Computed values

compound  space group  case  functional  remark  energy of formation [eV]
Ga4InCu3Ca2  P-4m2, no. 115  neutral In antisite on the Ca site (InCa), 30-atom cell, from the pure elements  HSE06  doubtful: it includes the strain energy of another functional's geometry  2.20
Ga7P3As3Sb  Cm, no. 8  neutral P antisite on the As site (PAs) (site 2 of 3), 42-atom cell, from the pure elements  MACE-MPA-0+D3(BJ) (machine-learned potential)  -  -0.23
ordered CdSe0.5Te0.5  Cm, no. 8  neutral interstitial Cd (Cd_i), 32-atom cell, from the pure elements  r2SCAN  -  1.89
HfBa6O8  Fm-3m, no. 225  neutral Ba vacancy (VBa), 30-atom cell, from the pure elements  MACE-MPA-0 (machine-learned potential)  -  5.50
In3AlAs2Sb2  Fmm2  neutral As-on-Al antisite, 32-atom cell, from the pure elements  r2SCAN+D3(BJ)  -  2.02
Sn3In3Au3Pd  P3m1, no. 156  neutral Sn antisite on the Au site (SnAu) (next to 1 Au, 1 In and 6 Sn), 30-atom cell, from the pure elements  HSE06  doubtful: it includes the strain energy of another functional's geometry  0.93
In2SbTe  P4/mmm, no. 123  neutral Te vacancy (VTe), 32-atom cell, from the pure elements  PBEsol  doubtful  1.41
ZnNiIrSr  R3m, no. 160  neutral interstitial Ni (Ni_i), 32-atom cell, from the pure elements  r2SCAN+rVV10  -  1.39
Cu3PdBa2Sb4  P-4m2, no. 115  neutral Sb vacancy (VSb) (site 1 of 3), 30-atom cell, from the pure elements  HSE06  doubtful: it includes the strain energy of another functional's geometry  0.79
La2O  P4/mmm, no. 123  neutral La vacancy (VLa) (14-fold site), 24-atom cell, La-rich  HSE06  doubtful: it includes the strain energy of another functional's geometry  1.76
Sb6S2Te7  P-1, no. 2  neutral Te vacancy (VTe) (site 2 of 4), 30-atom cell, from the pure elements  HSE06+D3(BJ)  doubtful: it includes the strain energy of another functional's geometry  1.44
Pb7S2Se2Te3  P-1, no. 2  neutral Pb antisite on the Se site (PbSe), 28-atom cell, from the pure elements  PET-OMat-S (machine-learned potential)  -  2.58
La5Sn3Br  P63/mcm  neutral Sn-on-Br antisite, 36-atom cell, from the pure elements  r2SCAN+rVV10  -  3.20
RhSrGe2Si  I4mm, no. 107  neutral interstitial Rh (Rh_i), 25-atom cell, from the pure elements  MACE-MPA-0 (machine-learned potential)  -  0.48
TaZrC2  R-3m, no. 166  neutral B interstitial defect (B_i), 32-atom cell, from the pure elements  OFR2  doubtful: it includes the strain energy of another functional's geometry  3.13
TlKTeSe4  Cm, no. 8  neutral Te antisite on the Se site (TeSe) (site 2 of 2), 28-atom cell, from the pure elements  optB88-vdW  doubtful: it includes the strain energy of another functional's geometry  0.20
Zn3Co2Hf3  P31m, no. 157  neutral N interstitial defect (N_i), 24-atom cell, from the pure elements  TM  doubtful: it includes the strain energy of another functional's geometry  -0.80
CdBaP2O7  P-1, no. 2  neutral P antisite on the Cd site (PCd), 44-atom cell, from the pure elements  PBEsol  -  2.87
InAl4PAs4  Imm2  neutral H interstitial, 50-atom cell, from the pure elements  HSE06  doubtful: it includes the strain energy of another functional's geometry  2.21
Ti3C2As  P63/mmc  neutral As interstitial, 48-atom cell, from the pure elements  PBEsol  -  5.10
Sc4AgCu2Al  R-3m  neutral Sc vacancy (8-fold site), 32-atom cell, from the pure elements  r2SCAN  -  2.23
HfTa3C4  Cmmm  neutral O interstitial, 32-atom cell, from the pure elements  PBEsol  -  1.76
Mo2TiSiC4  P3m1, no. 156  neutral C vacancy (VC) (next to 1 Mo and 3 Ti), 32-atom cell, from the pure elements  HSE06  doubtful: it includes the strain energy of another functional's geometry  0.59
PbTa2K3O9  P-3m1, no. 164  neutral K vacancy (VK) (site 1 of 2), 30-atom cell, from the pure elements  r2SCAN  -  5.36